Crystal; Space group; System; Method; Result
Cu2ZnGe0.25Sn0.75S4; I-42m; random alloy; DFT (r2SCAN); "mean nearest neighbour distances (Ge–S) 2.27 Å; mean nearest neighbour distances (Sn–S) 2.43 Å"
Ir₀.₂₅Al₀.₇₅F₃; R3̄c, No. 167; randomly substituted solid solution; DFT (r2SCAN); "mean nearest neighbour distances (Al–F) 1.81 Å; mean nearest neighbour distances (Ir–F) 2.00 Å"
Sn₀.₇₅Ge₀.₂₅S; Pnma, No. 62; randomly substituted solid solution; r²SCAN+rVV10; "mean nearest neighbour distances (Ge–S) 2.44 Å; mean nearest neighbour distances (Sn–S) 2.64 Å"
BaSrCuO₃; Immm, No. 71; randomly substituted solid solution; DFT (r2SCAN); "mean nearest neighbour distances (Ba–O) 2.72 Å; mean nearest neighbour distances (Sr–O) 2.63 Å"
LuV0.75Ni0.25O3; Pnma; random alloy; r²SCAN+U; "mean nearest neighbour distances (V–O) 1.99 Å; mean nearest neighbour distances (Ni–O) 2.06 Å"
PbS₀.₂₄₄Se₀.₇₅₆; Fm3̄m, No. 225; randomly substituted solid solution; r²SCAN+rVV10; "mean nearest neighbour distances (Pb–Se) 3.06 Å; mean nearest neighbour distances (Pb–S) 3.00 Å"
TeS₀.₂₅O₁.₇₅; P4₁2₁2, No. 92; randomly substituted solid solution; DFT (r2SCAN); "mean nearest neighbour distances (Te–O) 2.01 Å; mean nearest neighbour distances (Te–S) 2.49 Å"
LaCr₀.₇₅Ti₀.₂₅O₃; Pnma, No. 62; randomly substituted solid solution; r²SCAN+U; "mean nearest neighbour distances (Ti–O) 2.03 Å; mean nearest neighbour distances (Cr–O) 1.99 Å"
BaSn₀.₂Zr₀.₈(PO₄)₂; C2/m, No. 12; randomly substituted solid solution; DFT (r2SCAN); "mean nearest neighbour distances (Sn–O) 2.04 Å; mean nearest neighbour distances (Zr–O) 2.08 Å"
Zn₀.₃₇₈Mg₀.₆₂₂Se; F4̄3m, No. 216; randomly substituted solid solution; r²SCAN+rVV10; "mean nearest neighbour distances (Mg–Se) 2.56 Å; mean nearest neighbour distances (Zn–Se) 2.46 Å"
Nb₀.₁₄₃Pt₀.₈₅₇Se₂; P3̄m1, No. 164; randomly substituted solid solution; r²SCAN+rVV10; "mean nearest neighbour distances (Pt–Se) 2.52 Å; mean nearest neighbour distances (Nb–Se) 2.63 Å"
CuGaS₁.₇₉₂Te₀.₂₀₈; I4̄2d, No. 122; randomly substituted solid solution; r²SCAN+rVV10; "mean nearest neighbour distances (Cu–Te) 2.53 Å; mean nearest neighbour distances (Cu–S) 2.29 Å; mean nearest neighbour distances (Ga–Te) 2.55 Å; mean nearest neighbour distances (Ga–S) 2.30 Å"
SrRhIr; Fd3̄m, No. 227; randomly substituted solid solution; DFT (r2SCAN); "mean nearest neighbour distances (Rh–Rh) 2.74 Å; mean nearest neighbour distances (Rh–Ir) 2.72 Å; mean nearest neighbour distances (Ir–Ir) 2.70 Å"
Ag0.5Cu1.5CdGeS4; Pmn21; random alloy; DFT (r2SCAN); "mean nearest neighbour distances (Ag–S) 2.51 Å; mean nearest neighbour distances (Cu–S) 2.31 Å"
Ni₂Si₀.₃₇₅Ge₀.₆₂₅O₄; Fd3̄m, No. 227; randomly substituted solid solution; r²SCAN+U; "mean nearest neighbour distances (Si–O) 1.66 Å; mean nearest neighbour distances (Ge–O) 1.78 Å"
Te0.875Se0.125O3; R-3c; random alloy; DFT (r2SCAN); "mean nearest neighbour distances (Te–O) 1.92 Å; mean nearest neighbour distances (Se–O) 1.82 Å"